| formula | symmetry | case | measured | method | remark | result |
|---|---|---|---|---|---|---|
| trigonal ordered Mg0.25Cd0.75S0.75Se0.25 | P3m1, trigonal | at p = 1 GPa | - | GGA-PBEsol | - | calculated direct band gap 1.028 eV |
| rhombohedral CdPb2As2 | R-3m, rhombohedral | same cell size and shape as CdSn2As2 | - | DFT-LDA | - | lowest zone-center optical phonon frequency (negative if imaginary) 56.72 cm-1 |
| cubic Mn3Rh | Pm-3m, cubic | - | - | PET-OMat-S (machine-learned potential) | - | lowest zone-center optical phonon frequency (negative if imaginary) 178.6 cm-1 |
| trigonal TiPt2S2Se4 | P3m1, trigonal | - | - | rVV10 | - | lowest zone-center optical phonon frequency (negative if imaginary) 23.99 cm-1 |
| zinc-blende CdS | - | +0.5% uniaxial deformation along [001] | unstrained CdS (cubic, F-43m): band gap = 2.48 eV | r²SCAN | - | calculated direct band gap 1.523 eV |
| tetragonal La4Pt3O8 | I4/mmm, tetragonal | same cell size and shape as La4Ni3O8 | - | r²SCAN | without LO-TO splitting | highest phonon wavenumber at q = 0 (without LO–TO splitting) 786 cm-1 |
| hexagonal Sc2Cd | P6_3/mmc, hexagonal | - | - | r2SCAN+rVV10 | - | atomic volume 22.6 Å^3/atom |
| tetragonal TiVCo2As2 | P-4m2, tetragonal | - | - | MS0 | - | DOS within ~0.2 eV of E_F 0.214 states/eV per atom; spin polarization P close to the Fermi level 93.45 %; maximum local spin moment 1.220 μ_B |
| SnGeS4 | I-4 | - | - | PET-OMAD-S (machine-learned potential) | - | bulk modulus B_0 16 GPa |
| FePd | I41/amd | - | - | GGA-PBEsol | - | bulk modulus B_0 193 GPa |
| orthorhombic KAu2PSe4 | I222, orthorhombic | at p = 6 GPa | - | r²SCAN | - | atomic volume 23.4 Å^3/atom |
| trigonal Li3H2F | P-3m1, trigonal | - | - | vdW-DF-cx | - | atomic volume 8.5 Å^3/atom |
| MoAl3Cu2 | P4/mmm | - | - | HSE | doubtful | DOS within ~0.2 eV of E_F 0.438 states/eV per atom |
| W2PtPd3 | Pmm2 | - | - | r2SCAN+SOC | - | atomic volume 14.9 Å^3/atom |
| tetragonal AlSc2Hf | P4/mmm, tetragonal | - | - | rVV10 | - | DOS within ~0.2 eV of E_F 0.915 states/eV per atom; average electron speed at the Fermi level 2.909 10⁵ m/s |
| tetragonal MnCo2AuN | P4/mmm, tetragonal | - | - | DFT-LDA | - | atomic volume 10.6 Å^3/atom |